Simulation summary

HSE06 gives a Mo_Si center in 3C-SiC (spin-polarized, total moment 1 μB at charge state +1 and 2 μB at charge state 0) (remark: such values missed their lab check) a Franck–Condon energy EFC in final charge state +1, from the ground-state geometry of initial charge state 0 of 0.33 eV, a S (q = +1, from the q = 0 geometry) of 3.8, an effective phonon energy ħΩ in charge state +1, along the +1/0 configuration coordinate of 78 meV, a Franck–Condon energy EFC in final charge state 0, from the ground-state geometry of initial charge state +1 of 0.33 eV, a S (q = 0, from the q = +1 geometry) of 3.8 and an effective phonon energy ħΩ in charge state 0, along the +1/0 configuration coordinate of 77 meV.
HSE06-D3(BJ)//r2SCAN+rVV10 gives the etch step (*Si)3SiBr + Br(g) → (*Si)2SiBr2 + *Si• (Br• breaking the Si-Si back bond) on Si(111) with a full layer of H, one on each top Si atom (1.15 nm² slab cell) (remark: this method missed its lab check on barriers; a barrierless path may exist; its electronic state is in doubt; semilocal DFT tends to lower or remove radicals' barriers; the etchant has already bound at the start; the saddle covers only part of the step; the saddle may be that of another motion) an Eb,rev of 0.27 eV.
RPBE on r2SCAN geometries predicts that vacancy-mediated cadmium diffusion in cubic TaC (Fm-3m) (on the Ta sublattice, in a pair with one Ta vacancy) (remark: the same calculation in r2SCAN missed its lab check; an upper bound) has a Q at fixed vacancy concentration of 5.02 eV.
ωB97M-V/C-PCM//B3LYP-D4 predicts that H₃O⁺-assisted Si–O bond cleavage by H₃PO₄ in the low-k organosilicate cluster model Si(CH₃)(OH)₂-OSi(OH)₃ in aqueous solution (microsolvated by 3 additional H2O, c(preassociated etchant) = 1 mol/L, associative path) (remark: this method missed its lab check; the change with temperature is unreliable) has a log10 of the reaction rate per bond in 1/s from the Eyring equation at 80 °C with the preassociated etchant complex at 1 M of -0.7 and a log10 of the reaction rate per bond in 1/s from the Eyring equation at 160 °C with the preassociated etchant complex at 1 M of -0.2.
BEEF-vdW on rev-vdW-DF2 geometries gives an ordered monolayer of the thiol C10H5F17S (R-SH → RS* + ½ H2, R = 1H,1H,2H,2H-perfluorodecyl) on clean niobium (110) surface (packing density 3.72 molecules/nm², 2 per supercell) (remark: not checked against measurements) a monolayer formation energy per molecule from the uncoated substrate and the vapor (negative values favorable) of -3.20 eV and a substrate work function before coating of 4.67 eV.
rev-vdW-DF2//r2SCAN+rVV10 gives the ligand transfer O* + Htfac → O-H* + tfac* (tfac = trifluoroacetylacetonate), which hands tfac to a top Hf atom (originally bonded to 6 O) on bare monoclinic HfO2(-111) (1.31 nm² cell) (remark: not checked against measurements) an E_ads before reaction (negative = bound) of -1.19 eV, a ΔE_rxn (separated reactants → product) of -2.12 eV and an E_product − E_reactants, with the surface in its lowest-energy form found of -2.48 eV.
HSE06 predicts that a Moᵢ center in wurtzite GaN (charge +2, spin 1, about Cs symmetry, nucleus: N with 4 Ga at 1.99 to 2.06 Å and 1 Mo at 2.25 Å, 2.25 Å from the atom with the most spin, mean of 2 alike) has an isotropic hyperfine parameter A_iso of ¹⁴N of 1.65 MHz, a dipolar hyperfine coupling T of ¹⁴N (A∥ = A_iso + 2T) of 1.28 MHz, a quadrupolar coupling constant CQ for nitrogen-14 of -0.61 MHz, an asymmetry parameter η of 0.49, a Voronoi atomic spin population ρ of 0.058 electrons and a s-orbital spin population in the atom's PAW sphere of 0.002 electrons.
binary-encounter-Bethe (BEB) theory on G0W0 levels//ωB97X-D3(BJ) gives gaseous GeH2(OMe)2 (name: dimethoxygermane) (remark: not checked against measurements) a Maxwellian EII rate coefficient at kT_e = 2 eV of 2.1e-16 m³/s, a Maxwellian EII rate coefficient at kT_e = 3 eV of 2e-15 m³/s, a Maxwellian EII rate coefficient at kT_e = 5 eV of 1.5e-14 m³/s and a Maxwellian EII rate coefficient at kT_e = 10 eV of 8.6e-14 m³/s.
RPBE predicts that diffusion of the Al vacancy along the coincidence interface of NiAl(110) with N-terminated wurtzite AlN(000-1) (8:11 surface unit cells, twist angle 12.4°, in-plane strain in AlN of 3.7% and -2.7%) (remark: the same calculation in r2SCAN missed its lab check; an idealized interface) has a defect segregation energy, E_seg, from the NiAl bulk to the boundary (negative for attraction) of -1.50 eV.
TASK on r2SCAN geometries predicts that diamond (Fd-3m structure) in which aluminum substitutes for 3.12% of the carbon atoms (5.5×10²¹ impurities per cubic centimeter) (periodic neutral impurities, r2SCAN lattice of the undoped host, spin-orbit coupling neglected) (remark: not checked against measurements) has a distance of EF below the VB edge (undoped host, equal number of holes, jellium countercharge) of 0.918 eV.
ωB97M-V/SMD//B3LYP-D4 gives the intermediate in the aqueous cleavage of the Si-C bond of Si(OH)3-CH3 (a cluster model of a low-k organosilicate) by HF (no further explicit waters, etchant at 1 mol/L, associative path; at this point: adduct) a bond order (Wiberg) of the Si–C linkage to the departing fragment of 0.78, an IAO partial charge of the central Si of 1.85 e, a leaving C atom charge (IAO) of -0.94 e and a WBI of the newly formed Si–F bond of 0.48.
HSE06 predicts that a Fe_Bi center in Aurivillius-phase SrBi₂Ta₂O₉ (Cmc2₁) (remark: this charge state isn't settled) has a nearest-neighbor Fe-O distance (charge state -1) of 2.07 Å and an off-center distance of the Fe dopant, charge state -1 of 0.39 Å.
ωB97M-V//ωB97X-D3(BJ) predicts that the vapor-phase conversion of ReF₆ and Al(C₂H₅)₃ into Re(C₂H₅)F₅ and Al(C₂H₅)₂F by exchange of ligands (remark: not checked against measurements; strong spin-orbit coupling is left out) has a doublet TS enthalpy relative to isolated reactants (T = 298 K) of 12.4 kJ mol⁻¹.
HISS gives the (C_O + V_O) complex in α-Al₂O₃ (R-3c) (spin-polarized, total moment 0 μB at charge state 0 and 1 μB at charge state -1) (remark: a lower electronic state was found; such values missed their lab check) a Franck–Condon energy EFC in final charge state 0, from the ground-state geometry of initial charge state -1 of 1.47 eV, a S (q = 0, from the q = -1 geometry) of 26, an effective phonon energy ħΩ in charge state 0, along the 0/-1 configuration coordinate of 48 meV, a Franck–Condon energy EFC in final charge state -1, from the ground-state geometry of initial charge state 0 of 1.53 eV, a S (q = -1, from the q = 0 geometry) of 28 and an effective phonon energy ħΩ in charge state -1, along the 0/-1 configuration coordinate of 47 meV.
RPBE on rescaled r2SCAN geometries predicts that a free-standing 0.65 nm thick (0001) film of Os (P63/mmc) (3 atomic layers, with 7.7 Cl atoms/nm² adsorbed in an ordered layer on the top face, 300 K, current along [1-100]) (remark: not checked against measurements; the adsorbed atoms are so close that they probably repel and overlap) has a ballistic conductance divided by width (Gb/W) of 10.2 G₀/nm, a ballistic conductance per unit area of 1.21 ×10¹⁵ S/m², a conductance per unit cross section relative to bulk in the ballistic limit of 1.08, a (σ/τ)/(σ/τ)_bulk at equal constant τ of 0.902 and a fraction of the adsorbate-free film's ballistic conductance along the same lattice direction of 0.837.
HSE06 (partly with r2SCAN force constants) + T-matrix and Boltzmann transport predicts that interstitial P in beta-Si3N4 (P63/m) (charge +2, 1 unpaired electron, no free-carrier scattering, 1e20 defects/cm³, averaged over directions) (remark: the same calculation in r2SCAN missed its lab check on dopants that give free carriers; the defect's scattering is probably a little low; leaves out scattering by the defect's spin or reorientation; this method makes the pure crystal's conductivity far too high) has a lattice thermal conductivity κL at 200 K of 146 W/m·K, a lattice thermal conductivity κL at 400 K of 79.5 W/m·K and a lattice thermal conductivity κL at 600 K of 55.7 W/m·K.
r²SCAN predicts that a Co_Ti center in antiferrodistortive SrTiO₃ (spin-polarized, total moment 4 μB at charge state -1 and 3 μB at charge state -2) (remark: the spin is unsure; a lower electronic state was found; depends on the cell's size; may include a distortion of the host itself; this method missed its lab check) has a (-1/-2) thermodynamic transition level above the valence band edge of 1.35 eV and a (-1/-2) thermodynamic transition level below the conduction band edge of 0.95 eV.
HSE06 on r2SCAN geometries gives substitutional Zn on the Al site at the P-core 30° Shockley partial in cubic AlP (F-43m) (Burgers vector 1/6⟨112⟩, line along ⟨110⟩, glide plane (111), core structure: glide set, with its core atoms paired along the line, one defect per 15.5 Å of line) (remark: not checked against measurements) an equilibrium charge state q at the dislocation core for EF = E_VBM + Eg/2 of -1 e, a most stable charge state in the bulk with the Fermi level at mid-gap of -1 e and a (0/-1) transition level above the bulk valence band maximum for the defect in bulk material of 0.19 eV.
LAK on r2SCAN geometries gives an O atom (bonded to 1 In and 2 Ga; 2.32 Å from the defect) at interstitial H (charge -1; as a hydroxyl; nearest metals In at 2.4 Å, Ga at 2.4 Å, In at 2.6 Å, In at 2.6 Å and In at 3.1 Å) in amorphous In-Ga oxide (In:Ga = 2:1) (remark: such values missed their lab check; a learned potential made the glass; metals trap two of the electrons, and in HSE06 such forms are almost never as stable as charge +1; includes a lasting rearrangement of the glass) a C_Q (e²qQ/h) of ¹⁷O of 5.65 MHz.
HSE06 on r2SCAN geometries gives a Ga atom (bonded to 5 O; 3.92 Å from the defect) at an O vacancy (charge 0; the missing O was bonded to 2 Ga and 1 Zn; nearest metals Ga at 1.6 Å, Ga at 1.7 Å, Zn at 2.7 Å, Ga at 3.4 Å and Zn at 3.5 Å) in amorphous InGaZnO_x (In/Ga/Zn molar ratio 2/3/1) (remark: such values missed their lab check; a learned potential made the glass) a gallium-71 quadrupolar coupling C_Q of -9.6 MHz.
r2SCAN on r2SCAN+rVV10 geometries gives 2H-MoS2 (P63/mmc) with Zr on 12.5% of the Mo sites (2.3×10²¹ cm⁻³) (bulk layered crystal, periodic array of neutral dopants, at the undoped r2SCAN+rVV10 lattice, no spin-orbit coupling) (remark: the same calculation in HSE06 missed its lab check) a m_opt (pristine host, rigid-band model, equal hole density) of 1.08 m_e and a bare plasma frequency ωp of the pristine host under rigid-band p-type doping to the same carrier density of 2.42 eV.
r2SCAN+rVV10 with HSE06 band edges gives a Re_Bi center in rhombohedral Bi₂Se₃ (R-3m) (remark: a further charge may be stable; this method missed its lab check) a q_min (lowest stable charge state) of 0.00 e.
r2SCAN+rVV10//rev-vdW-DF2 gives Co(tmeda)Cl₂* + SiI₃* → Co(tmeda)Cl* + SiClI₃* over Si-terminated CoSi₂(111) (tmeda: tetramethylethylenediamine) (remark: this method puts whole depositions too far uphill) a ΔE_rxn (species adsorbed separately) of 1.14 eV.
r2SCAN+rVV10 gives the reaction O-H* + O-Ti(C5Me5)(OMe)2* → (O)2Ti(C5Me5)(OMe)* + MeOH (later ligand exchange; following O-H* + Ti(C5Me5)(OMe)3 → O-Ti(C5Me5)(OMe)2* + MeOH; the grafted Ti is bonded to one O of the surface) on hydroxylated anatase TiO₂(001) with 4.7×10¹⁴ cm⁻² terminal OH groups (in-plane supercell area 1.28 nm²) a d(Ti-O) of the new bond, product of 1.84 Å.
r²SCAN predicts that an extra He atom in amorphous Ti42Si8N50 (mean over cells) (remark: not checked against measurements; a cell of the glass isn't fully settled; the settled glass's own saddles weren't calculated, which makes the barrier unsure; a learned potential made the glass) has a zero-point correction to the activation energy of permeation (from He gas) of 0.08 eV.
r²SCAN gives a Zn atom (bonded to 4 O; 3.64 Å from the defect) at interstitial H (charge +1; as a hydroxyl; nearest metals Zn at 2.3 Å, Zn at 2.5 Å, Zn at 2.5 Å, Zn at 2.6 Å and Zn at 2.7 Å) in a-Ga-Zn-O (cation ratio Ga:Zn = 1:5) (remark: such values missed their lab check; a learned potential made the glass; the sign means little, as η is near 1) a ⁶⁷Zn C_Q of -16.0 MHz and an electric field gradient asymmetry parameter of 0.95.
LDA on r2SCAN+rVV10 geometries gives an MFM capacitor at V = 0 (film: Pca21 HfO₂ (111), both electrodes: Ru (0001)) (6 cation planes thick, hcp Ru strained to fit the film, abrupt single-domain model, polarization counted from cubic fluorite, with 1/2 F added for each outermost cation at its top interface) (remark: not checked against measurements) a ΦBn(P↑) − ΦBn(P↓), averaged over both interfaces of -0.24 eV and a ΔE (Pup state minus P_down state) of -0.34 J/m2.
GGA-PBEsol gives the band of the bend of CH bonded to two C and Hf (mixed with the C-C stretch of CH bonded to two C and Hf; the 3rd highest in wavenumber of 5 such; 8 modes per cell) at the reacting site after the step O-Hf(C5H5)2Cl* + H2O → O-Hf(C5H5)2(OH)* + HCl (earlier: HfCp2Cl2 binds at O-H and loses Cl as HCl) on α-cristobalite SiO2(101) with 4.9 single silanols per nm² (1.6 nm² cell) (remark: not checked against measurements; another conformer than in r2SCAN+rVV10; the product may have lower forms) an infrared intensity per cell for polarization perpendicular to the surface of 44 km/mol.
HSE06 on r2SCAN geometries gives a Ga atom (bonded to 5 O; 3.46 Å from the defect) at an O vacancy (charge +2; the missing O was bonded to 2 Ga and 1 Zn; nearest metals Ga at 1.9 Å, Ga at 2.1 Å, Zn at 2.5 Å, Ga at 3.4 Å and Ga at 3.5 Å) in amorphous Ga-Zn oxide (Ga:Zn = 2:1) (remark: such values missed their lab check; a learned potential made the glass) a gallium-71 quadrupolar coupling C_Q of 7.5 MHz.
HSE06 gives the (Ca_Y + F_O) complex in cubic Y₂O₃ (charge -1, spin 1/2, on the Y site with 6 O at a mean 2.28 Å, about C1 symmetry, nucleus: Y with 5 O at 2.23 to 2.35 Å and 1 F at 2.34 Å, with the most spin) (remark: hardly checked against measurements for such a metal; the orbital term is left out, and may be large; the isotropic part lacks core polarization) an A_iso(⁸⁹Y) of -35.5 MHz and a ⁸⁹Y dipolar hyperfine coupling constant T (A∥ = A_iso + 2T) of -3.40 MHz.
r2SCAN+rVV10 gives the germanium (110) surface, fully hydrogen-terminated with one H per top Ge atom, after adsorbing 0.7 HCl per nm² (1.36 nm² slab cell) (remark: a rebuilt layer, which a real surface needn't reach; from a provisional projection) a mean ICOHP for Cl-Ge pairs where the added Cl binds to 1 Ge of -5.71 eV and an average covalent bond order ICOBI between Cl and Ge for newly added Cl bonded to 1 Ge of 0.81.
r2SCAN molecular dynamics gives the recoil ejection of WCl from the surface of initially adsorbate-free W(110) slab with Cl added at an areal density of 3.5 nm⁻² (outward-normal kick to the whole WCl group incl. shared ligands, 10 W-W and 2 Cl-W bonds to the surface, W 1.91 Å below the highest atom, 0.85 nm² cell, 0 K, single trajectory at 12.74 eV recoil) a force on WCl at 159.84 fs (positive back toward the surface) of 1.67 eV/Å, a force on WCl at 208.24 fs (positive back toward the surface) of 0.84 eV/Å and a force on WCl at 261.83 fs (positive back toward the surface) of 0.29 eV/Å.